First-principles data

According to HISS, NaAgLiRhH6 [F-43m, cubic] (remark: doubtful: it includes the strain energy of another functional's geometry) has a mixing energy relative to Na2LiRhH6 and Ag2LiRhH6 in the Fm-3m structure of -6.546 meV per atom.